{"formula": "monoclinic P21/c HfO2 with 6.25% cation-site Sr doping and 3.12% of O sites vacant for charge compensation", "case": "stress-free, Hf30Sr2O62 SQS supercell, one configuration", "xc": "HSE06", "remark": "not checked against measurements", "shortest edge length of the pseudo-cubic unit cell [angstrom]": 5.162, "intermediate-length cell edge in the pseudocubic setting [angstrom]": 5.183, "largest of the three pseudocubic cell lengths [angstrom]": 5.345}
{"formula": "tetragonal (P42/nmc) phase of Hf0.5Zr0.5O2 doped with Y on 6.25% of cation sites, with 1.56% of the O sites vacant for charge compensation", "case": "Hf15Zr15Y2O63 SQS supercell, one configuration, matched to the polar phase's (111) plane at -1% biaxial strain, own lowest-energy orientation", "xc": "r²SCAN", "remark": "not checked against measurements", "shortest edge length of the pseudo-cubic unit cell [angstrom]": 5.102, "intermediate-length cell edge in the pseudocubic setting [angstrom]": 5.105, "largest of the three pseudocubic cell lengths [angstrom]": 5.187}
{"formula": "monoclinic P21/c Hf0.5Zr0.5O2 with 6.25% cation-site Al doping and 1.56% of O sites vacant for charge compensation", "case": "Hf15Zr15Al2O63 SQS supercell, one configuration, matched to the polar phase's (111) plane at +2% biaxial strain, own lowest-energy orientation", "xc": "r²SCAN+rVV10", "remark": "not checked against measurements", "shortest edge length of the pseudo-cubic unit cell [angstrom]": 4.950, "intermediate-length cell edge in the pseudocubic setting [angstrom]": 5.109, "largest of the three pseudocubic cell lengths [angstrom]": 5.278}
{"formula": "monoclinic Hf0.25Zr0.75O2 (P21/c) alloyed with Ce at 3.12% of the metal sites", "case": "stress-free, Zr24Hf7CeO64 SQS supercell, one configuration", "xc": "PBEsol", "shortest edge length of the pseudo-cubic unit cell [angstrom]": 5.135, "intermediate-length cell edge in the pseudocubic setting [angstrom]": 5.213, "largest of the three pseudocubic cell lengths [angstrom]": 5.301}
{"formula": "ZrO2 + 6.25 at.% Ti (cation basis), orthorhombic Pbca, antipolar", "case": "Zr30Ti2O64 SQS supercell, one configuration, matched to the polar phase's (111) plane at +1% biaxial strain, own lowest-energy orientation", "xc": "r²SCAN+rVV10", "remark": "not checked against measurements", "shortest edge length of the pseudo-cubic unit cell [angstrom]": 5.041, "intermediate-length cell edge in the pseudocubic setting [angstrom]": 5.089, "largest of the three pseudocubic cell lengths [angstrom]": 5.273}
{"formula": "monoclinic (P21/c) Hf0.5Zr0.5O2 with Cr on 12.5% of the cation sites and compensating vacancies on 3.12% of the O sites", "case": "stress-free, one quasi-random Hf14Zr14Cr4O62 cell", "xc": "PBEsol", "remark": "not checked against measurements", "shortest edge length of the pseudo-cubic unit cell [angstrom]": 5.064, "intermediate-length cell edge in the pseudocubic setting [angstrom]": 5.174, "largest of the three pseudocubic cell lengths [angstrom]": 5.221}
{"formula": "antipolar orthorhombic Pbca ZrO2 with a scandium cation fraction of 6.25% and a compensating oxygen-vacancy concentration of 1.56% of O sites", "case": "Zr30Sc2O63 SQS supercell, one configuration, matched to the polar phase's (001) plane at 0% biaxial strain, own lowest-energy orientation", "xc": "r²SCAN+rVV10", "remark": "not checked against measurements", "shortest edge length of the pseudo-cubic unit cell [angstrom]": 5.041, "intermediate-length cell edge in the pseudocubic setting [angstrom]": 5.060, "largest of the three pseudocubic cell lengths [angstrom]": 5.260}
{"formula": "monoclinic (P21/c) ZrO2 with Sc on 9.38% of the cation sites and V on 9.38% of the cation sites", "case": "stress-free, one quasi-random Zr26Sc3V3O64 cell", "xc": "LDA", "remark": "not checked against measurements", "shortest edge length of the pseudo-cubic unit cell [angstrom]": 5.047, "intermediate-length cell edge in the pseudocubic setting [angstrom]": 5.121, "largest of the three pseudocubic cell lengths [angstrom]": 5.246}